Y6AsS5 (C2/m) by HSE06 hybrid DFT -> cell volume per atom 21.5 Å³ per atom
Zn$_{3}$S$_{2}$Te(10$\bar{1}$0) (P6$_{3}$mc), 3.4 Å slab by MACE-MPA-0 (machine-learned potential) -> surface energy per unit area 0.35 J/m²
IrWO5 (Amm2), Cl substituting for O (next to 2 Ir and 1 W), 1 in 20 by vdW-DF2 (remark: doubtful: it includes the strain energy of another functional's geometry) -> substitution energy E$_{sub}$ 1.99 eV
indium niobate(001) (P2/c), 10.3 Å slab by MACE-MPA-0 (machine-learned potential) -> surface energy per unit area 1.06 J/m²
BaY$_{2}$S$_{3}$(10$\bar{1}$0) (P$\bar{3}$m1), 10.3 Å slab by HSE06 hybrid DFT -> workfunction 3.58 eV
4H-germanium (P6$_{3}$/mmc), Rh$_{\mathrm{Ge}}$ (site 2 of 2), 1 in every 32 substituted by GFN1-xTB (tight binding) -> calculated energy of the lowest unoccupied state relative to the highest occupied state 0.000 eV
CsRbPdSe$_{2}$(100) (Imm2), 11.5 Å slab by HISS -> calculated minimum vertical band gap 1.086 eV
Sc4AgAl3 (Pmmm) by DFT-LDA -> N(E) within ~0.4 eV of E$_{F}$ 0.709 states/eV per atom
PbRu$_{2}$ZrO$_{6}$ (R3), Ag$_{\mathrm{Pb}}$, 1 in every 4 substituted by HSE06 hybrid DFT -> N(E) within ~0.4 eV of E$_{F}$ 0.087 states/eV per atom, near-E$_{F}$ spin polarization -83.90 %, total spin moment m$_{s}$ of the cell 9 μ_B, largest local spin magnetic moment μ$_{spin}$ 1.151 μ_B
lithium niobite (P6$_{3}$/mmc), Co$_{\mathrm{Nb}}$, 1 in every 8 substituted by vdW-DF-cx (remark: doubtful: the moment doesn't fit the electron count, so bands are partly filled on this k-mesh) -> total spin moment m$_{s}$ of the cell 3.565 μ_B, largest local spin magnetic moment μ$_{spin}$ 2.244 μ_B
Ba$_{2}$Au$_{4}$AgSi$_{3}$ (P$\bar{4}$m2), V$_{\mathrm{Ba}}^{0}$, pure-element reservoirs, 30-atom supercell by r2SCAN meta-GGA -> defect formation enthalpy ΔH$_{f}$ 3.71 eV
CuAuSn (I4/mmm) by vdW-DF-cx -> N(E) within ~0.4 eV of E$_{F}$ 0.302 states/eV per atom
HfRhNi$_{2}$ (P4/mmm) by N12 -> N(E) within ~0.4 eV of E$_{F}$ 0.917 states/eV per atom, near-E$_{F}$ spin polarization -1.48 %, largest local spin magnetic moment μ$_{spin}$ 0.020 μ_B
bct tin(001) (I4/mmm), 16.9 Å slab by DFT (PBEsol) -> calculated band-gap energy 0.00 eV; vs expt.: bulk Sn (α): band gap = 0.0 eV (0 K, direct)
GaSeF (Pnnm), ultrathin sheet, 1-layer by HSE06+D3 -> ⟨d$_{NN}$⟩ 1.988 angstrom, distance between the outermost atomic planes 4.191 angstrom, a-axis lattice constant 3.792 angstrom, b lattice parameter 5.220 angstrom
Ta$_{3}$NbRu$_{2}$ (Amm2) by HSE06 hybrid DFT -> G$_{H}$ 95.46 GPa, Young's modulus (Voigt–Reuss–Hill average) 254.4 GPa, highest phonon frequency at q = 0 for the cell used in the calculation 250.2 cm⁻¹, energy relative to the composition-weighted average of Ta$_{2}$Ru and Nb$_{2}$Ru in their I4/mmm forms -2.999 meV atom⁻¹, ν$_{H}$ 0.333, polycrystalline longitudinal sound velocity 5.188 km/s
Ni6In2C (Fm-3m), (111) surface, 8.6 Å film by DFT (PBEsol) -> surface energy per unit area 1.53 J/m²
ZrGaAl$_{2}$ (I4/mmm), V$_{\mathrm{Al}}^{0}$, pure-element reservoirs, 36-atom supercell by r²SCAN+SOC (remark: doubtful: it includes the strain energy of another functional's geometry) -> defect formation enthalpy ΔH$_{f}$ 2.64 eV
Rb$_{3}$NbSe$_{3}$Te (R3m), Nb$_{\mathrm{Te}}^{0}$, periodic cell with 32 atoms by SCAN+rVV10 -> total spin moment m$_{s}$ of the cell 5 μ_B, largest local spin magnetic moment μ$_{spin}$ 2.613 μ_B
V2GeO6 (C2/m) by r2SCAN meta-GGA -> N(E) within ~0.2 eV of E$_{F}$ 0.353 states/eV per atom, near-E$_{F}$ spin polarization 100 %, largest local spin magnetic moment μ$_{spin}$ 0.899 μ_B
HfZrSeTe$_{3}$ (Cm), ultrathin sheet, 1-layer by rVV10 -> N(E) within ~0.2 eV of E$_{F}$ 0.231 states/eV per atom
MoFe$_{4}$ (P$\bar{1}$) by CHGNet 0.3.0 (machine-learned potential) -> B$_{0}$ 160 GPa
Pb$_{2}$GeBr$_{6}$ (P$\bar{3}$1m) by DFT-LDA (remark: doubtful: it includes the strain energy of another functional's geometry) -> enthalpy of formation -1.03 eV/atom
CuTaVO6 (P1) by r2SCAN meta-GGA (remark: not the ground state) -> magnetic moment 0.11 μ_B/atom
Al$_{6}$C$_{3}$N$_{2}$ (R$\bar{3}$m), Br$_{\mathrm{N}}$, 1 in every 8 substituted by r²SCAN+D4 -> calculated energy of the lowest unoccupied state relative to the highest occupied state 0.000 eV
AuAg$_{8}$, (110) surface slab, around 12 Å thick, {100} surface in the parent cubic setting, substitutional Cu on the outermost Ag sites by r2SCAN meta-GGA -> calculated band-gap energy 0.00 eV
L12 ZrRh$_{3}$, Hf$_{\mathrm{Zr}}$, 1 in every 8 substituted by HSE06 hybrid DFT -> N(E) within ~0.4 eV of E$_{F}$ 0.585 states/eV per atom
UAu$_{2}$(10$\bar{1}$0) (P6/mmm), 12.4 Å slab by DFT (PBEsol) (remark: not the ground state) -> surface energy per unit area 1.70 J/m²
La$_{5}$Si$_{2}$Te (Fmmm), V$_{\mathrm{La}}^{0}$ (3-fold site), pure-element reservoirs, 32-atom supercell by PBEsol+D3(BJ) (remark: doubtful: it includes the strain energy of another functional's geometry) -> defect formation enthalpy ΔH$_{f}$ 2.14 eV
NaCdVO4 (Cmcm), Cl substituting for O (2-fold site), 1 in 16 by HSE06 hybrid DFT -> substitution energy E$_{sub}$ 2.02 eV
Ta$_{4}$Mo$_{5}$ (I4/mmm) by DFT (PBEsol) -> elastic stiffness c33 431.9 GPa, elastic stiffness c44 89.38 GPa, ν$_{H}$ 0.320, polycrystalline longitudinal sound velocity 5.295 km/s, shear sound speed (polycrystalline) 2.724 km/s, θ$_{D}$ from the mean sound velocity 358.6 K
Nb$_{5}$WC$_{2}$N$_{4}$ (P3m1), V$_{\mathrm{C}}^{0}$ (next to 6 Nb), pure-element reservoirs, 48-atom supercell by HSE06 hybrid DFT (remark: doubtful: it includes the strain energy of another functional's geometry) -> defect formation enthalpy ΔH$_{f}$ 1.92 eV